First-principles data

DFT-r2SCAN predicts that Al<sub>3</sub>Ta (I4/mmm) (D0_22 structure, biaxial tension in (110) with ε₁₁ = ε₂₂, σ₃₃ = 0 along the plane normal) (remark: past the first instability in r2SCAN) has a length of the most stretched Ta–Al bond at 14% biaxial strain of 3.090 angstrom, a length of the most stretched Ta–Al bond at 16% biaxial strain of 3.144 angstrom, a length of the most stretched Ta–Al bond at 18% biaxial strain of 3.198 angstrom, a length of the most stretched Ta–Al bond at 20% biaxial strain of 3.252 angstrom, a length of the most stretched Ta–Al bond at 22% biaxial strain of 3.307 angstrom and a length of the most stretched Ta–Al bond at 24% biaxial strain of 3.361 angstrom.